{"formula": "rutile TiO2 with 1 Sn for Ti in 8 formula units", "case": "(001) film at -2% biaxial strain, space group Immm", "xc": "DD-PBE0 on r2SCAN+rVV10 geometries", "remark": "not checked against measurements; functionals give different space groups", "theoretical band gap [eV]": 3.2}
{"formula": "Sc-doped, O-deficient tetragonal HfO2 (P42/nmc) with Sc on 6.25% of cation sites and compensating vacancies on 1.56% of O sites", "case": "in-plane cell vectors of the polar phase's (001) plane scaled by 0% biaxial strain, own orientation of lowest energy, one special quasi-random Hf30Sc2O63 cell", "xc": "LDA", "remark": "not checked against measurements; the tetragonal cell is distorted, and is tetragonal only on average", "theoretical band gap (counting any defect levels) [eV]": 4.1}
{"formula": "Ni-doped polar orthorhombic Hf0.5Zr0.5O2 (Pca2₁) with Ni on 9.38% of cation sites and charge-compensating vacancies on 4.69% of O sites", "case": "no applied stress, one SQS realization with cell contents Zr15Hf14Ni3O61", "xc": "HSE06", "remark": "not checked against measurements", "theoretical band gap (counting any defect levels) [eV]": 4.1}